{"compound": "gaseous GePhCl3", "system": "name: trichloro(phenyl)germane", "method": "ωB97X-D3(BJ)", "central atom–ligand distance d(Ge–C) [angstrom]": 1.915, "central atom–ligand distance d(Ge–Cl) [angstrom]": 2.128, "smallest ∠(C–Ge–Cl) [°]": 111, "widest C–Ge–Cl angle [°]": 113, "smallest Cl–Ge–Cl valence angle [°]": 107, "maximum Cl–Ge–Cl valence angle [°]": 108}
{"compound": "gaseous GeMe3(OSiMe3)", "method": "PBE0-D3(BJ)", "Ge-C bond length (central atom to ligand) [angstrom]": 1.943, "Ge-O bond length (central atom to ligand) [angstrom]": 1.781, "IAO charge on the central Ge [e]": 1.22, "q_Bader(Ge), central atom [e]": 1.85}
{"compound": "gaseous GeMe2(OMe)2⁺", "system": "doublet, cation of: dimethoxydimethylgermane", "method": "ωB97X-D3(BJ)", "central atom–ligand distance d(Ge–C) [angstrom]": 1.915, "shortest distance from the central germanium atom to a ligand oxygen atom [angstrom]": 1.739, "longest Ge(center)–O(ligand) distance [angstrom]": 2.016, "C–Ge–C interatomic angle [°]": 125, "smallest ∠(C–Ge–O) [°]": 98, "widest C–Ge–O angle [°]": 117}
{"compound": "gaseous Ge(CH2SiMe3)Cl3⁻", "system": "doublet, anion of: trichloro(trimethylsilylmethyl)germane", "method": "ωB97X-D3(BJ)", "central atom–ligand distance d(Ge–C) [angstrom]": 1.961, "shortest distance from the central germanium atom to a ligand chlorine atom [angstrom]": 2.232, "longest Ge(center)–Cl(ligand) distance [angstrom]": 2.388, "smallest ∠(C–Ge–Cl) [°]": 95, "widest C–Ge–Cl angle [°]": 103, "smallest Cl–Ge–Cl valence angle [°]": 101}
{"compound": "gaseous GeMe2(OH)2", "system": "name: dihydroxydimethylgermane", "method": "ωB97X-D3(BJ)", "central atom–ligand distance d(Ge–C) [angstrom]": 1.933, "central atom–ligand distance d(Ge–O) [angstrom]": 1.787, "C–Ge–C interatomic angle [°]": 117, "smallest ∠(C–Ge–O) [°]": 104, "widest C–Ge–O angle [°]": 112, "O–Ge–O interatomic angle [°]": 108}
{"compound": "gaseous GeMe2I2", "system": "name: diiododimethylgermane", "method": "ωB97X-D3(BJ)", "central atom–ligand distance d(Ge–C) [angstrom]": 1.938, "central atom–ligand distance d(Ge–I) [angstrom]": 2.493, "C–Ge–C interatomic angle [°]": 116, "θ_C-Ge-I [°]": 108, "I–Ge–I interatomic angle [°]": 108}
{"compound": "gaseous GeMe3(OtBu)", "system": "name: (tert-butoxy)trimethylgermane", "method": "ωB97X-D3(BJ)", "central atom–ligand distance d(Ge–C) [angstrom]": 1.950, "d(Ge–O) [angstrom]": 1.790, "C–Ge–C interatomic angle [°]": 111, "smallest ∠(C–Ge–O) [°]": 102, "widest C–Ge–O angle [°]": 113}
{"compound": "gaseous GeEtCl⁻", "system": "doublet, anion of: chloro(ethyl)germanium", "method": "ωB97X-D3(BJ)", "central atom–ligand distance d(Ge–C) [angstrom]": 2.033, "d(Ge–Cl) [angstrom]": 2.357, "θ_C-Ge-Cl [°]": 93}
{"compound": "gaseous GeMe3Et", "system": "name: ethyltrimethylgermane", "method": "ωB97X-D3(BJ)", "central atom–ligand distance d(Ge–C) [angstrom]": 1.959, "smallest C–Ge–C valence angle [°]": 109, "maximum C–Ge–C valence angle [°]": 110}
{"compound": "gaseous GeMe3(GeH3)", "method": "PBE0-D3(BJ)", "Ge-C bond length (central atom to ligand) [angstrom]": 1.954, "Ge-Ge distance (centre to ligand) [Å]": 2.417, "IAO charge on the central Ge [e]": 0.78, "q_Bader(Ge), central atom [e]": 1.25}
{"compound": "gaseous Ge(nPr)Cl3", "method": "PBE0-D3(BJ)", "Ge-C bond length (central atom to ligand) [angstrom]": 1.929, "Ge-Cl bond length (central atom to ligand) [angstrom]": 2.135, "IAO charge on the central Ge [e]": 1.04, "q_Bader(Ge), central atom [e]": 1.84}
{"compound": "gaseous GeMe3⁻", "system": "singlet, anion of: trimethylgermanium", "method": "ωB97X-D3(BJ)", "central atom–ligand distance d(Ge–C) [angstrom]": 2.041, "C–Ge–C interatomic angle [°]": 96}